With HSE06 on r2SCAN+rVV10 geometries, we obtain for a slab model of the orthorhombic Pca21 HfO2 (101) surface (free-standing, 7 cation layers) (polar axis c, bare) (remark: not checked against measurements; it may have no barrier to the lower form; only metastable; the k-mesh can miss a band edge) an electron affinity E_vac − EC (bulk EC, surface with positive bound polarization charge) of 0.21 eV and a depth of the bulk conduction band minimum below the vacuum level of the negative polar face of 2.64 eV.

Calculations on a freestanding (11-20)-oriented film of wurtzite ZnO (P63mc, 10 cation layers thick) (in-plane lattice relaxed, with areas as cut, bare) with one-shot HSE06 on r2SCAN+rVV10 orbitals and geometries (remark: not checked against measurements; the k-mesh can miss a band edge) yield an average bulk-based EA of the two surfaces of 4.74 eV.

Calculations on a free-standing (-111) film of 5 cation layers cut from monoclinic (P21/c) ZrO2 (with 2 H2O taken up on each face per 44 Å² cell) with r2SCAN+rVV10 (remark: not checked against measurements; sensitive to the arrangement of H; the k-mesh can miss a band edge) yield an average bulk-based EA of the two surfaces of 2.47 eV.

Calculations on the 4-cation-layer rutile (P42/mnm) TiO2(110) slab in vacuum (2×1 cell, with 2 × (O replaced by 2 F) on each face per 38 Å² cell) with r2SCAN+rVV10 (remark: not checked against measurements; the k-mesh can miss a band edge) yield an average bulk-based EA of the two surfaces of 6.64 eV.

With HSE06 on r2SCAN+rVV10 geometries, we obtain for a free-standing (010) film of 6 cation layers cut from polar orthorhombic (Pca21) Hf0.5Zr0.5O2 (polar axis c, Hf and Zr in alternate planes, with 2 NH3 taken up on each face per 27 Å² cell) (remark: not checked against measurements; sensitive to the arrangement of H; the k-mesh can miss a band edge) an average bulk-based EA of the two surfaces of -0.53 eV.

Calculations on an unsupported AlN(100) film (NaCl structure, Fm-3m, 4 cation layers) (bare) with r2SCAN+rVV10 (remark: not checked against measurements; the k-mesh can miss a band edge) yield an average bulk-based EA of the two surfaces of -0.75 eV.

With one-shot HSE06 on r2SCAN+rVV10 orbitals and geometries, we obtain for the 5-cation-layer rutile (P42/mnm) SnO2(101) slab in vacuum (bare) (remark: not checked against measurements; a one-shot gap may be too wide; the k-mesh can miss a band edge) an average bulk-based EA of the two surfaces of 5.81 eV.

With one-shot HSE06 on r2SCAN+rVV10 orbitals and geometries, we obtain for an isolated slab of 8 cation layers cleaved from bulk Fm-3m fluorite CeO2 parallel to (110) (with 1 × (O replaced by 2 Cl) on each face per 42 Å² cell) (remark: not checked against measurements; one-shot gaps come out too wide in this compound; the k-mesh can miss a band edge) an average bulk-based EA of the two surfaces of 4.75 eV.